Calculated properties

The reaction GeH4(g) → GeH3* + H* (dissociative adsorption; GeH3 goes to the C atom and H to the Si atom) at an atom of a step's edge and a top atom bonded to it (bare C and bare Si) on otherwise hydrogen-covered (0001) face of 4H-SiC with bilayer steps (lateral cell area of 2.62 nm²) was studied in ωB97M-V//r²SCAN+rVV10 (remark: not checked against measurements), where its ΔE_ads before reaction (negative if bound) equals -0.50 eV, its ΔE_rxn from the separated reactants to the product equals -2.62 eV and its reaction energy for the lowest-energy site found, from separated reactants to product equals -3.14 eV.
a vacant O site with NH introduced, near the interface of amorphous HfO2 on amorphous In2O3 (1.3 angstroms inside the In2O3 (amorphous) from interface 1) was studied in TASK (remark: one site in one model; the passivant doesn't stay bonded at the defect; includes a wider rearrangement of the stack; the same calculation in HSE06 missed its lab check), where its Fermi level above the amorphous In2O3 VBM at which charge states +4 and 0 have equal formation energy equals 1.00 eV.
Within ωB97M(2)//PBE0-D3(BJ), the gas-phase reaction GaCl2(NHiPr) → GaCl2 + NHiPr (remark: not checked against measurements) is found to have a reaction enthalpy for bond cleavage at 298 K of 348.8 kJ/mol.
an unsupported (100) nanosheet comprising 4 cationic layers of orthorhombic Pca21-Hf0.5Zr0.5O2 (clean slab, c as the polar axis, Hf layers alternating with Zr layers) was studied in r²SCAN+rVV10 (remark: the same calculation in HSE06 missed its lab check; it may have no barrier to the lower form; only metastable; the k-mesh can miss a band edge), where its ionization energy (IE) from the bulk VBM at the face with positive polarization charge equals 7.77 eV and its bulk-referenced ionization potential of the negatively polarized surface equals 7.83 eV.
Within LAK on r²SCAN geometries, an O atom (bonded to 1 In and 2 Ga; 3.15 Å from the defect) at interstitial H (charge +1; as a hydroxyl; nearest metals Ga at 2.4 Å, In at 2.7 Å, In at 2.8 Å, Ga at 3.1 Å and Ga at 3.3 Å) in indium gallium oxide (amorphous, 1 In per 1 Ga) (remark: such values missed their lab check; a learned potential made the glass) is found to have an electric quadrupole coupling constant C_Q of the O-17 nucleus of 5.20 MHz.
Within r²SCAN, an added Ru atom in a-SiCN:H (H content 21 at.%) (EF = Eg/2 above the VBM) (remark: not checked against measurements; the glass is a bond-switching model; the guest binds to a flaw of the glass in some cells) is found to have a most stable charge state of 0.00 e.
The hydrogen–arsenic complex (H_{i}–As_{Si}) in alpha-quartz silicon(IV) oxide (lowest-energy configuration for each charge state) was studied in HSE06 (remark: the pair may not be bound; not checked against measurements), where its transition level (−2/0) above Ev equals 6.92 eV, its pressure coefficient of ε(0/-2) − EV equals 22 meV/GPa and its pressure coefficient of the depth of the (0/-2) charge transition level below the conduction band edge equals 83 meV/GPa.
Within optB88-vdW//r²SCAN+rVV10, (2,4-dimethylpentadienyl)(ethylcyclopentadienyl)ruthenium adsorbed on a full inhibitor layer of acetylacetone (enol) (bound by Hacac → C5H7O2* + ½ H2; 3.4 per nm²), less one molecule per cell, on clean (100) surface of TiN (slab cell with a surface area of 1.78 nm²) (remark: not checked against measurements; its electronic state is in doubt) is found to have an energy of molecular adsorption, with negative values meaning bound of -0.76 eV.
Within r²SCAN+rVV10, the etch step (*Si)2(*SiH)SiF + HF(g) + H2O(g) → (*Si)(*SiH)SiF2 + *SiH + H2O(g) (HF breaking the Si-Si back bond, with H2O as the proton's relay; biaxially strained by +2%) on Si(100)-(2×1), with one H on each dimer atom (1.23 nm² cell) (remark: the saddle covers only part of the step) is found to have a zero-point vibrational energy (ZPVE) correction to the barrier height from the adsorbed state of -0.04 eV and a ΔE_ZPE of the transition state vs. separated reactants of 0.12 eV.
a 2-atom aluminum nucleus on the clean ZrN(100) surface (most stable cluster geometry obtained, surface reaction not included) was studied in r²SCAN+rVV10 (remark: this method missed its lab check), where its island binding energy per atom with respect to well-separated adatoms (> 0 if bound) equals 0.20 eV, its energy required to detach a single atom from the cluster onto the bare surface as an isolated adatom equals 0.40 eV, its energy per atom relative to the bulk metal equals -0.03 eV and its per-atom atomization energy of the supported cluster, to free atoms and the bare surface equals 3.77 eV.
Molybdenum on the hafnium site in monoclinic hafnium(IV) oxide (space group P21/c, no. 14) (charge -2, spin 1, about C1 symmetry, nucleus: Mo with 6 O at 2.06 to 2.36 Å, part of the defect and with the most spin) was studied in DD-PBE0 on HSE06 geometries (remark: this charge is never the stable one), where its N↑ − N↓ in the atom's Voronoi cell equals 1.785 electrons.
Within ωB97M-V//ωB97X-D3(BJ), the gas-phase dissociative electron attachment e⁻ + LuBr3 → LuBr2 + Br⁻ (remark: not checked against measurements) is found to have a minimum energy thermochemically required for the reaction at 0 K of 1.28 eV.
RuCl2 adsorbed on Al-terminated RuAl(100) was studied in RPBE//rev-vdW-DF2 (remark: the same calculation in rev-vdW-DF2 missed its lab check), where its formation energy referenced to solid Ru and gas-phase HCl and H2 equals -1.57 eV.
Within HSE06 ΔSCF on r²SCAN+rVV10 geometries, a surface N atom (bonded to H and Si, and to Zr of the adsorbate; accepting an H bond from N; 0.1 Å above the adsorbate-free surface's top heavy atom) beside the adsorbed product of the step N-Zr(NMe2)3* + NH3 → N-Zr(NH2)(NMe2)2* + HNMe2 (earlier: Zr(NMe2)4 binds at N-H and loses NMe2 as HNMe2) on NH2/NH-terminated β-Si3N4(0001) with 6.0 NH2 nm⁻² and 6.0 NH nm⁻² (adsorbed at a surface density of 0.67 × 10¹⁴ per cm²) (remark: its lab check passed, but had no case like this; the product may have lower forms) is found to have a binding energy Eb of the nitrogen 1s level with respect to the vacuum level of the surface without adsorbates (calibrated to one measured line) of 400.17 eV and a N 1s binding energy shift relative to the substrate peak of -0.26 eV.
Within r²SCAN on r²SCAN+rVV10 geometries, an O atom (in C5MoO5; bonded to C; one of 5 alike) of reacted Mo(CO)6 (split into C5MoO5 (on Ge) and CO (on Ge)) on Ge(100)-p(2×2) (clean, buckled dimers) (adsorbed at a surface density of 0.78 × 10¹⁴ per cm²) (remark: other products may be lower; less sure, as electrons probably drifted into a level that the hole pulls down) is found to have a Bader charge of O with the core hole (hole charge included) of -0.72 e and a screening electrons gained by the adsorbate with the core hole (Bader count, which overstates charge transfer) of 0.41.
H at an interstitial site near the interface between HfO2/SiO2 and strained Si0.75Ge0.25(001) (in-plane lattice parameter of Si) (0.7 Å into the amorphous SiO2 from interface 4, the lower (001) face of Si0.75Ge0.25 against SiO2, bonded to 1 O at charge +1, bonded to 1 Si at charge -1, Fermi level at the VBM of Si0.75Ge0.25, against H2 molecules) was studied in r²SCAN (remark: one site in one model; not converged with the cell's size; its depth differs with its charge; not checked against measurements), where its formation energy of the -1 charge state equals 0.28 eV.
Within ωB97M-V//ωB97X-D3(BJ), the gas-phase dissociation GaMe2(OAc) → GaMe2 + OAc (remark: not checked against measurements) is found to have a bond dissociation energy D_0 of 5.07 eV.
the reaction Al(C2H5)Cl2* → Al(C2H5)Cl* + Cl* on Al-terminated Al3Ti(110) was studied in r²SCAN+rVV10//rev-vdW-DF2 (remark: this method puts whole depositions too far uphill), where its ΔE of reaction with adsorbates at infinite separation equals 0.23 eV.
An O atom (neighbours Zn at 1.96 Å (which has 3 O), In at 2.02 Å (5 O), In at 2.18 Å (6 O); 3.08 Å from the defect) at an O vacancy holding one H (charge +1; as H on metal; the missing O was bonded to 1 In and 3 Zn; nearest metals Zn at 1.9 Å, Zn at 2.0 Å, In at 2.0 Å, Zn at 2.8 Å and Zn at 3.3 Å) in amorphous InGaZnO4 was studied in HSE06 ΔSCF on r²SCAN geometries (remark: not checked against measurements; a learned potential made the glass; includes a lasting rearrangement of the glass; without the cell's charged background, about 0.2 eV higher per unit of positive charge), where its O 1s BE shift vs. mean O BE of the defect-free film equals -0.35 eV.
Within HSE06, a Si vacancy near the interface of SiO2 on the polar faces of 4H-SiC (model 4) (site bound to 4 C in 4H-SiC, 3.8 Å from interface 2, where its (000-1) carbon face meets SiO2) (remark: one site in one model; the defect moves or rebonds away from this site; this method missed its lab check) is found to have a C-13 isotropic hyperfine constant (A_iso) on the maximum-spin atom, charge state +1 of 159.2 MHz.
Within ωB97M-V/SMD//B3LYP-D4, the aqueous cleavage of the Si-C bond of Si(CH2SiH3)(OH)2-CH2SiH3 (a cluster model of SiC or SiCO) by acid hydrolysis with H3O⁺ (3 further explicit waters, etchant at 1 mol/L, direct path with no adduct) (remark: this method missed its lab check; a lower path may exist; probably too high, as the hydronium must stay beside the bond) is found to have an electronic part (gas phase) of the Gibbs activation barrier at 25 °C of 45.9 kJ/mol, a continuum solvation contribution to ΔG‡ at 25 °C of 47.6 kJ/mol, a zero-point correction to the Gibbs free energy barrier at 25 °C of 5.5 kJ/mol, a finite-temperature enthalpy correction to the Gibbs free energy barrier (without ZPVE) at 25 °C of -5.1 kJ/mol and an entropy correction (-TΔS) to the Gibbs activation energy at 25 °C of 64.4 kJ/mol.
Within HISS + transition-state theory with r²SCAN prefactors, oxygen vacancy in amorphous mixed In–Zn oxide, metal ratio In:Zn = 1:1 (sample #2, 162 atoms) (remark: a learned potential made the glass; not checked against measurements; the highest saddle's energy is only estimated) is found to have a common logarithm of the defect's effective diffusion coefficient in cm² s⁻¹, 100 °C, EF = EC, trapping at charge 0 included of -23.5, a common logarithm of the defect's effective diffusion coefficient in cm² s⁻¹, 200 °C, EF = EC, trapping at charge 0 included of -19.0, a common logarithm of the defect's effective diffusion coefficient in cm² s⁻¹, 300 °C, EF = EC, trapping at charge 0 included of -16.1 and a common logarithm of the defect's effective diffusion coefficient in cm² s⁻¹, 400 °C, EF = EC, trapping at charge 0 included of -14.1.
Within PBE0-D3(BJ)//ωB97X-D3(BJ), the gas-phase dissociative ionization e⁻ + nPr → CH3CH2CH + H⁺ + 2 e⁻ (parent molecule: propyl radical) (remark: not checked against measurements; a ground state's spin is unsure) is found to have a minimum energy thermochemically required for the reaction at 0 K of 18.14 eV.
Within rev-vdW-DF2, a bilayer of α-In2Se3-type In2S3 (fourfold side down) on α-In2Se3-type In2S3 (fourfold side up) in AcBbA CbBaC stacking (anion positions in capital letters, lowest atomic plane first) (remark: not checked against measurements; a layer's own planes slip at some shifts, so it may keep its form only by symmetry) is found to have an energy of the valence band top measured from the vacuum level above of -7.185 eV and a CBM energy referenced to the top-surface vacuum level of -6.300 eV.